Relaxed structures from a DFT study of dicobalt hexacarbonyl tert-butylacetylene adsorbed on bare In0.5Ga0.5As(110)

They can include metastable forms and reference structures, such as a clean host or a free molecule. Learned potentials proposed many of the starting structures, and made any amorphous part.

A slab (As40C12Co2Ga20H10In20O6), relaxed in r2SCAN+rVV10 with the first 32 atoms held:
110
Lattice="14.3476 0 0 -4.7253 13.5471 0 0 0 33" pbc="T T F"
As 2.444 0.86 5
As 12.024 4.247 5
As 7.255 7.634 5
As 2.487 11.021 5
As 9.668 0.518 5.185
As 4.9 3.905 5.185
As 0.132 7.292 5.185
As 9.711 10.679 5.185
In 9.822 3.061 5.726
In 5.054 6.448 5.726
In 0.286 9.835 5.726
In -4.482 13.222 5.726
Ga 2.691 3.124 5.833
Ga -2.077 6.511 5.833
Ga 7.503 9.898 5.833
Ga 2.734 13.285 5.833
As 5.932 0.875 7.337
In 13.05 3.345 7.277
As 1.163 4.262 7.337
In 8.282 6.731 7.277
As 10.743 7.649 7.337
In 3.514 10.118 7.277
As 5.975 11.035 7.337
In -1.255 13.505 7.277
Ga 5.899 3.35 7.38
Ga 1.131 6.737 7.38
Ga 10.71 10.124 7.38
Ga 5.942 13.51 7.38
As 13.013 0.725 7.492
As 8.245 4.112 7.492
As 3.476 7.498 7.492
As -1.292 10.885 7.492
As 9.557 0.826 9.44
As 4.783 4.213 9.435
As 0.021 7.599 9.44
As 9.597 10.991 9.434
As 2.28 0.678 9.537
In 2.322 3.303 9.484
Ga 9.487 3.31 9.482
As 11.852 4.069 9.525
Ga 4.716 6.698 9.485
In 11.905 6.692 9.481
As 7.082 7.457 9.532
Ga -0.05 10.084 9.484
In 7.135 10.082 9.487
As 2.319 10.841 9.535
In 2.369 13.466 9.485
Ga 9.532 13.474 9.48
As 13.1 0.833 11.465
As 8.31 4.226 11.466
As 3.553 7.607 11.481
As -1.213 10.994 11.476
As 5.809 0.699 11.633
Ga 13.041 3.297 11.568
As 1.039 4.078 11.63
Ga 8.263 6.69 11.585
As 10.605 7.486 11.614
Ga 3.503 10.073 11.588
As 5.849 10.86 11.637
Ga -1.264 13.459 11.598
In 5.853 3.326 11.696
In 1.094 6.701 11.698
In 10.669 10.107 11.694
In 5.916 13.486 11.697
Ga -2.171 6.431 13.119
Ga 7.43 9.794 13.142
Ga 2.66 13.182 13.14
Ga 2.596 3.02 13.168
In 9.81 3.09 13.237
In 5.07 6.467 13.246
In 0.301 9.855 13.242
In -4.485 13.261 13.264
As 12.16 4.087 13.731
As 2.609 0.666 13.783
As 7.421 7.449 13.785
As 2.651 10.837 13.784
As 9.441 0.621 13.974
As 4.67 4.001 13.973
As -0.111 7.388 13.969
As 9.484 10.779 13.968
O 13.199 0.917 15.184
O 1.105 3.674 15.396
C 12.765 1.452 16.105
C 0.371 3.858 16.256
O 9.708 3.64 16.682
O 11.755 6.21 16.774
C 10.654 3.102 17.032
H 1.533 1.508 17.104
C -1.853 5.409 17.11
H 0.45 0.135 17.383
Co 12.129 2.238 17.549
Co -0.695 4.154 17.647
C 1.166 0.809 17.857
H 2.014 0.21 18.196
C 11.348 0.889 18.354
C -0.578 2.45 18.615
C 0.333 5.187 18.618
O 10.816 0.021 18.871
C 0.536 1.539 19.042
H 2.079 3.076 19.05
C 12.779 3.213 19.101
O 0.985 5.873 19.258
H 8.846 13.422 19.552
C 1.605 2.386 19.749
C -0.035 0.513 20.033
H 12.318 3.525 20.025
H 2.378 1.731 20.156
H -3.955 13.421 20.401
H 1.175 2.962 20.57
H 13.846 1.008 20.887

A slab (As40C12Co2Ga20H10In20O6), relaxed in r2SCAN+rVV10 with the first 32 atoms held:
110
Lattice="14.3476 0 0 -4.7253 13.5471 0 0 0 33" pbc="T T F"
As 2.444 0.86 5
As 12.024 4.247 5
As 7.255 7.634 5
As 2.487 11.021 5
As 9.668 0.518 5.185
As 4.9 3.905 5.185
As 0.132 7.292 5.185
As 9.711 10.679 5.185
In 9.822 3.061 5.726
In 5.054 6.448 5.726
In 0.286 9.835 5.726
In -4.482 13.222 5.726
Ga 2.691 3.124 5.833
Ga -2.077 6.511 5.833
Ga 7.503 9.898 5.833
Ga 2.734 13.285 5.833
As 5.932 0.875 7.337
In 13.05 3.345 7.277
As 1.163 4.262 7.337
In 8.282 6.731 7.277
As 10.743 7.649 7.337
In 3.514 10.118 7.277
As 5.975 11.035 7.337
In -1.255 13.505 7.277
Ga 5.899 3.35 7.38
Ga 1.131 6.737 7.38
Ga 10.71 10.124 7.38
Ga 5.942 13.51 7.38
As 13.013 0.725 7.492
As 8.245 4.112 7.492
As 3.476 7.498 7.492
As -1.292 10.885 7.492
As 9.557 0.825 9.44
As 4.786 4.217 9.434
As 0.02 7.599 9.44
As 9.595 10.987 9.435
As 2.272 0.684 9.533
In 2.324 3.309 9.486
Ga 9.487 3.31 9.485
As 11.855 4.068 9.535
Ga 4.721 6.7 9.48
In 11.905 6.693 9.485
As 7.091 7.451 9.538
Ga -0.05 10.083 9.482
In 7.134 10.075 9.484
As 2.316 10.842 9.525
In 2.369 13.465 9.481
Ga 9.527 13.471 9.485
As 13.09 0.833 11.481
As 8.323 4.22 11.477
As 3.563 7.606 11.466
As -1.227 10.999 11.466
As 5.795 0.711 11.615
Ga 13.039 3.299 11.588
As 1.038 4.085 11.637
Ga 8.272 6.685 11.599
As 10.62 7.471 11.633
Ga 3.505 10.07 11.568
As 5.851 10.851 11.629
Ga -1.272 13.463 11.586
In 5.858 3.332 11.694
In 1.104 6.712 11.697
In 10.664 10.099 11.696
In 5.906 13.474 11.697
Ga 2.619 3.02 13.142
Ga -2.151 6.408 13.141
Ga 2.641 13.203 13.121
In 9.837 3.081 13.242
Ga 7.408 9.792 13.167
In 0.274 9.863 13.236
In -4.466 13.239 13.246
In 5.052 6.486 13.266
As 2.624 10.857 13.731
As 2.609 0.674 13.785
As 12.188 4.063 13.784
As 7.419 7.439 13.784
As 9.427 0.613 13.969
As 4.672 4.004 13.968
As -0.095 7.394 13.973
As 9.48 10.774 13.973
O 3.689 7.687 15.216
O 5.91 10.446 15.398
C 3.246 8.232 16.126
C 5.181 10.642 16.26
O 0.181 10.432 16.649
O 2.22 13.01 16.764
C 1.124 9.896 17.01
C 2.96 12.208 17.1
H 6.451 8.411 17.235
H 5.358 7.025 17.381
Co 2.592 9.038 17.552
Co 4.114 10.955 17.647
C 6.036 7.68 17.931
H 6.861 7.068 18.302
C 1.797 7.701 18.365
C 4.218 9.264 18.639
C 5.144 11.994 18.609
O 1.254 6.844 18.889
C 5.323 8.359 19.099
C 3.22 10.033 19.101
H 6.831 9.925 19.247
O 5.796 12.688 19.241
H 4.031 6.645 19.476
C 6.333 9.202 19.893
C 4.719 7.291 20.022
H 2.745 10.359 20.013
H 7.096 8.548 20.32
H 5.517 6.666 20.428
H 5.845 9.74 20.708
H 4.18 7.747 20.855

A slab (As40C12Co2Ga20H10In20O6), relaxed in r2SCAN+rVV10 with the first 32 atoms held:
110
Lattice="14.3476 0 0 -4.7253 13.5471 0 0 0 33" pbc="T T F"
As 2.444 0.86 5
As 12.024 4.247 5
As 7.255 7.634 5
As 2.487 11.021 5
As 9.668 0.518 5.185
As 4.9 3.905 5.185
As 0.132 7.292 5.185
As 9.711 10.679 5.185
In 9.822 3.061 5.726
In 5.054 6.448 5.726
In 0.286 9.835 5.726
In -4.482 13.222 5.726
Ga 2.691 3.124 5.833
Ga -2.077 6.511 5.833
Ga 7.503 9.898 5.833
Ga 2.734 13.285 5.833
As 5.932 0.875 7.337
In 13.05 3.345 7.277
As 1.163 4.262 7.337
In 8.282 6.731 7.277
As 10.743 7.649 7.337
In 3.514 10.118 7.277
As 5.975 11.035 7.337
In -1.255 13.505 7.277
Ga 5.899 3.35 7.38
Ga 1.131 6.737 7.38
Ga 10.71 10.124 7.38
Ga 5.942 13.51 7.38
As 13.013 0.725 7.492
As 8.245 4.112 7.492
As 3.476 7.498 7.492
As -1.292 10.885 7.492
As 9.557 0.827 9.44
As 4.784 4.214 9.435
As 0.021 7.6 9.439
As 9.598 10.992 9.435
As 2.28 0.678 9.538
In 2.323 3.303 9.482
Ga 9.488 3.311 9.482
As 11.853 4.07 9.525
Ga 4.717 6.698 9.485
In 11.905 6.693 9.481
As 7.083 7.458 9.532
Ga -0.05 10.085 9.485
In 7.135 10.083 9.487
As 2.319 10.842 9.535
In 2.369 13.467 9.486
Ga 9.532 13.475 9.482
As 13.1 0.834 11.47
As 8.311 4.227 11.465
As 3.555 7.609 11.48
As -1.213 10.996 11.477
As 5.81 0.7 11.634
Ga 13.042 3.297 11.567
As 1.041 4.08 11.625
Ga 8.265 6.691 11.586
As 10.607 7.487 11.616
Ga 3.504 10.075 11.588
As 5.85 10.861 11.637
Ga -1.264 13.461 11.601
In 5.854 3.327 11.696
In 1.096 6.703 11.696
In 10.669 10.109 11.696
In 5.916 13.488 11.698
Ga -2.17 6.43 13.12
Ga 7.431 9.797 13.143
Ga 2.66 13.183 13.142
Ga 2.598 3.025 13.165
In 9.81 3.09 13.236
In 5.072 6.469 13.245
In 0.301 9.857 13.242
In -4.483 13.264 13.272
As 12.16 4.084 13.729
As 2.61 0.672 13.785
As 7.422 7.451 13.784
As 2.651 10.838 13.785
As 9.442 0.622 13.975
As 4.672 4.003 13.971
As -0.108 7.388 13.968
As 9.484 10.781 13.97
O 13.293 0.946 15.27
O 1.12 3.762 15.341
C 12.876 1.513 16.179
C 0.397 3.984 16.202
O 9.766 3.63 16.704
O 11.708 6.283 16.701
C -1.863 5.517 17.038
C 10.734 3.139 17.061
H 1.732 1.796 17.191
H 0.68 0.397 17.461
Co 12.244 2.349 17.599
Co -0.652 4.323 17.594
C 1.364 1.097 17.944
H 2.219 0.526 18.313
C 11.521 1.017 18.481
C 0.363 5.435 18.488
C -0.465 2.671 18.64
O 11.027 0.159 19.052
C 0.683 1.823 19.102
H 2.153 3.431 19.099
C 12.868 3.421 19.098
O 1.004 6.177 19.073
H 13.796 0.106 19.631
C 1.701 2.734 19.805
H 12.402 3.761 20.01
C 0.147 0.793 20.108
H 2.497 2.123 20.236
H 0.977 0.205 20.506
H 1.232 3.305 20.608
H -0.36 1.283 20.942

A slab (As40C12Co2Ga20H10In20O6), relaxed in r2SCAN+rVV10 with the first 32 atoms held:
110
Lattice="14.3476 0 0 -4.7253 13.5471 0 0 0 33" pbc="T T F"
As 2.444 0.86 5
As 12.024 4.247 5
As 7.255 7.634 5
As 2.487 11.021 5
As 9.668 0.518 5.185
As 4.9 3.905 5.185
As 0.132 7.292 5.185
As 9.711 10.679 5.185
In 9.822 3.061 5.726
In 5.054 6.448 5.726
In 0.286 9.835 5.726
In -4.482 13.222 5.726
Ga 2.691 3.124 5.833
Ga -2.077 6.511 5.833
Ga 7.503 9.898 5.833
Ga 2.734 13.285 5.833
As 5.932 0.875 7.337
In 13.05 3.345 7.277
As 1.163 4.262 7.337
In 8.282 6.731 7.277
As 10.743 7.649 7.337
In 3.514 10.118 7.277
As 5.975 11.035 7.337
In -1.255 13.505 7.277
Ga 5.899 3.35 7.38
Ga 1.131 6.737 7.38
Ga 10.71 10.124 7.38
Ga 5.942 13.51 7.38
As 13.013 0.725 7.492
As 8.245 4.112 7.492
As 3.476 7.498 7.492
As -1.292 10.885 7.492
As 9.557 0.826 9.44
As 4.784 4.214 9.435
As 0.021 7.599 9.44
As 9.598 10.991 9.435
As 2.281 0.678 9.538
In 2.323 3.303 9.483
Ga 9.487 3.311 9.482
As 11.853 4.069 9.525
Ga 4.717 6.698 9.485
In 11.906 6.692 9.482
As 7.083 7.457 9.533
Ga -0.049 10.084 9.485
In 7.136 10.082 9.486
As 2.319 10.842 9.535
In 2.369 13.467 9.485
Ga 9.532 13.475 9.481
As 13.101 0.834 11.467
As 8.311 4.226 11.467
As 3.554 7.608 11.481
As -1.212 10.995 11.477
As 5.811 0.699 11.633
Ga 13.043 3.297 11.567
As 1.041 4.079 11.629
Ga 8.265 6.691 11.586
As 10.608 7.485 11.616
Ga 3.504 10.074 11.588
As 5.851 10.86 11.636
Ga -1.262 13.46 11.599
In 5.854 3.326 11.696
In 1.095 6.702 11.698
In 10.67 10.107 11.695
In 5.916 13.486 11.697
Ga -2.168 6.429 13.122
Ga 7.432 9.795 13.141
Ga 2.662 13.183 13.141
Ga 2.599 3.02 13.165
In 9.813 3.091 13.237
In 5.071 6.467 13.245
In 0.302 9.857 13.243
In -4.483 13.262 13.267
As 12.164 4.084 13.731
As 2.611 0.667 13.783
As 7.421 7.449 13.785
As 2.653 10.838 13.785
As 9.444 0.621 13.974
As 4.671 4.001 13.972
As -0.108 7.388 13.97
As 9.485 10.779 13.968
O 13.247 0.91 15.237
O 1.104 3.674 15.416
C 12.795 1.456 16.142
C 0.368 3.873 16.271
O 9.711 3.638 16.644
O 11.735 6.23 16.737
C 10.656 3.109 17.01
C -1.871 5.435 17.083
H 1.61 1.618 17.256
H 0.523 0.235 17.457
Co 12.129 2.264 17.561
Co -0.712 4.193 17.647
C 1.206 0.907 17.979
H 2.037 0.309 18.359
C 11.342 0.924 18.376
C 0.307 5.247 18.604
C -0.603 2.513 18.658
O 10.804 0.062 18.899
C 0.505 1.62 19.134
C 12.737 3.279 19.104
H 2.018 3.185 19.227
O 0.951 5.95 19.233
H 8.83 13.471 19.572
C 1.523 2.481 19.897
H 12.254 3.611 20.009
C -0.094 0.579 20.093
H 2.288 1.838 20.337
H -4.02 13.506 20.504
H 1.043 3.043 20.701
H 13.729 1.06 20.92

A slab (As40C12Co2Ga20H10In20O6), relaxed in r2SCAN+rVV10 with the first 32 atoms held:
110
Lattice="14.3476 0 0 -4.7253 13.5471 0 0 0 33" pbc="T T F"
As 2.444 0.86 5
As 12.024 4.247 5
As 7.255 7.634 5
As 2.487 11.021 5
As 9.668 0.518 5.185
As 4.9 3.905 5.185
As 0.132 7.292 5.185
As 9.711 10.679 5.185
In 9.822 3.061 5.726
In 5.054 6.448 5.726
In 0.286 9.835 5.726
In -4.482 13.222 5.726
Ga 2.691 3.124 5.833
Ga -2.077 6.511 5.833
Ga 7.503 9.898 5.833
Ga 2.734 13.285 5.833
As 5.932 0.875 7.337
In 13.05 3.345 7.277
As 1.163 4.262 7.337
In 8.282 6.731 7.277
As 10.743 7.649 7.337
In 3.514 10.118 7.277
As 5.975 11.035 7.337
In -1.255 13.505 7.277
Ga 5.899 3.35 7.38
Ga 1.131 6.737 7.38
Ga 10.71 10.124 7.38
Ga 5.942 13.51 7.38
As 13.013 0.725 7.492
As 8.245 4.112 7.492
As 3.476 7.498 7.492
As -1.292 10.885 7.492
As 9.556 0.827 9.433
As 4.784 4.216 9.43
As 0.014 7.604 9.436
As 9.598 10.989 9.436
As 2.284 0.68 9.54
In 2.324 3.304 9.482
Ga 9.487 3.312 9.479
As 11.852 4.068 9.533
Ga 4.72 6.7 9.483
In 11.9 6.692 9.487
As 7.09 7.448 9.539
Ga -0.049 10.089 9.486
In 7.137 10.072 9.481
As 2.319 10.843 9.535
In 2.367 13.467 9.485
Ga 9.537 13.475 9.482
As 13.096 0.837 11.47
As 8.331 4.214 11.467
As 3.547 7.619 11.47
As -1.212 10.998 11.483
As 5.817 0.696 11.635
Ga 13.026 3.303 11.593
As 1.021 4.09 11.619
Ga 8.271 6.676 11.597
As 10.615 7.471 11.639
Ga 3.497 10.083 11.595
As 5.849 10.853 11.625
Ga -1.256 13.464 11.599
In 5.871 3.319 11.673
In 1.09 6.713 11.692
In 10.675 10.097 11.691
In 5.916 13.477 11.682
Ga 2.592 3.025 13.12
Ga -2.154 6.404 13.144
Ga 7.423 9.796 13.136
In 5.059 6.488 13.237
In 0.302 9.854 13.248
In -4.47 13.244 13.24
Ga 2.666 13.192 13.162
In 9.818 3.082 13.26
As 2.6 0.689 13.79
As 12.177 4.061 13.787
As 7.411 7.453 13.792
As 2.648 10.84 13.793
As 4.65 4.014 13.916
As 9.475 0.597 13.95
As -0.096 7.385 13.972
As 9.48 10.776 13.968
O 8.222 4.028 15.188
O 6.173 0.937 15.441
C 7.584 4.22 16.125
C 5.855 1.575 16.337
O 4.535 6.396 16.811
H 9.233 2.262 17.093
O 2.718 3.606 17.076
C 5.354 5.662 17.121
C 3.742 3.176 17.338
H 8.275 0.798 17.35
Co 6.665 4.544 17.594
C 8.937 1.517 17.833
Co 5.336 2.488 17.775
H 9.837 0.984 18.146
C 7.698 5.726 18.376
C 7.031 2.927 18.658
C 4.755 1.176 18.776
O 8.348 6.514 18.887
C 8.267 2.168 19.041
H 9.605 3.887 18.991
C 6.018 3.633 19.184
O 4.352 0.334 19.435
H 7.212 0.343 19.592
C 9.249 3.144 19.706
C 7.867 1.083 20.052
H 10.114 2.592 20.079
H 5.618 3.981 20.124
H 8.762 0.567 20.405
H 8.784 3.664 20.546
H 7.355 1.515 20.914

A slab (As40C12Co2Ga20H10In20O6), relaxed in r2SCAN+rVV10 with the first 32 atoms held:
110
Lattice="14.3476 0 0 -4.7253 13.5471 0 0 0 33" pbc="T T F"
As 2.444 0.86 5
As 12.024 4.247 5
As 7.255 7.634 5
As 2.487 11.021 5
As 9.668 0.518 5.185
As 4.9 3.905 5.185
As 0.132 7.292 5.185
As 9.711 10.679 5.185
In 9.822 3.061 5.726
In 5.054 6.448 5.726
In 0.286 9.835 5.726
In -4.482 13.222 5.726
Ga 2.691 3.124 5.833
Ga -2.077 6.511 5.833
Ga 7.503 9.898 5.833
Ga 2.734 13.285 5.833
As 5.932 0.875 7.337
In 13.05 3.345 7.277
As 1.163 4.262 7.337
In 8.282 6.731 7.277
As 10.743 7.649 7.337
In 3.514 10.118 7.277
As 5.975 11.035 7.337
In -1.255 13.505 7.277
Ga 5.899 3.35 7.38
Ga 1.131 6.737 7.38
Ga 10.71 10.124 7.38
Ga 5.942 13.51 7.38
As 13.013 0.725 7.492
As 8.245 4.112 7.492
As 3.476 7.498 7.492
As -1.292 10.885 7.492
As 9.554 0.827 9.434
As 4.786 4.216 9.435
As 0.023 7.6 9.439
As 9.593 10.989 9.432
As 2.273 0.684 9.533
In 2.324 3.309 9.487
Ga 9.487 3.312 9.486
As 11.856 4.066 9.535
Ga 4.715 6.699 9.49
In 11.909 6.691 9.482
As 7.086 7.452 9.533
Ga -0.053 10.084 9.484
In 7.134 10.076 9.485
As 2.312 10.844 9.518
In 2.365 13.468 9.485
Ga 9.53 13.474 9.484
As 13.093 0.835 11.479
As 8.321 4.22 11.479
As 3.562 7.605 11.487
As -1.224 11 11.471
As 5.794 0.713 11.62
Ga 13.04 3.301 11.59
As 1.04 4.086 11.638
Ga 8.276 6.685 11.583
As 10.624 7.468 11.629
Ga 3.495 10.067 11.557
As 5.844 10.856 11.633
Ga -1.274 13.465 11.589
In 5.853 3.337 11.7
In 1.1 6.713 11.7
In 10.668 10.094 11.682
In 5.908 13.482 11.687
Ga 2.62 3.024 13.147
Ga -2.15 6.406 13.142
Ga 7.43 9.785 13.126
Ga 2.639 13.196 13.122
In 9.84 3.084 13.244
In 0.27 9.852 13.243
In -4.463 13.244 13.246
In 5.052 6.493 13.302
As 2.621 10.845 13.717
As 2.611 0.677 13.788
As 12.19 4.061 13.787
As 7.432 7.446 13.77
As 9.431 0.613 13.956
As 4.675 4.003 13.976
As -0.096 7.387 13.98
As 9.481 10.772 13.963
H 5.022 11.189 15.394
O 4.138 7.647 15.598
C 4.022 8.497 16.368
O 1.89 13.364 16.422
H 7.271 9.072 16.493
C 4.885 11.055 16.457
H 7.803 11.599 16.561
O 0.932 10.2 16.899
C 2.762 12.9 16.998
C 2.049 10.059 17.105
Co 3.769 9.811 17.47
C 7.279 9.069 17.586
C 5.503 10.759 17.606
C 7.842 11.508 17.648
O 10.581 0.995 17.703
C 9.933 0.054 17.759
Co 4.17 12.193 17.843
H 6.607 8.282 17.933
H 8.292 8.828 17.914
H 8.861 11.234 17.93
C 6.862 10.436 18.148
H 7.62 12.481 18.088
C 3.76 9.059 19.093
C 3.816 12.14 19.588
C 6.88 10.401 19.674
H 7.889 10.179 20.028
O 3.75 8.533 20.107
H 6.211 9.634 20.066
H 6.58 11.365 20.089
O 3.59 12.069 20.705

The free adsorbate (C12Co2H10O6), relaxed in r2SCAN+rVV10:
30
C12Co2H10O6
C 0.415 -1.841 1.79
C 0.993 -0.84 0.779
C 2.067 0.01 1.473
C 1.619 -1.598 -0.39
C -0.112 0.067 0.323
C -1.109 0.833 0.793
Co -1.735 -0.144 -0.761
C -1.115 -0.853 -2.275
O -0.707 -1.3 -3.243
C -3.243 0.717 -1.179
O -4.214 1.268 -1.418
C -2.455 -1.551 -0.013
O -2.954 -2.46 0.469
Co -0.214 1.769 -0.654
C 0.821 2.795 0.313
O 1.473 3.482 0.953
C 0.835 1.444 -2.06
O 1.518 1.24 -2.952
C -1.377 3.015 -1.182
O -2.127 3.813 -1.506
H 1.216 -2.47 2.183
H -0.324 -2.492 1.323
H -0.058 -1.324 2.627
H 1.64 0.598 2.288
H 2.837 -0.644 1.889
H 2.543 0.691 0.767
H 0.887 -2.248 -0.871
H 2.013 -0.912 -1.141
H 2.443 -2.22 -0.034
H -1.578 1.157 1.708
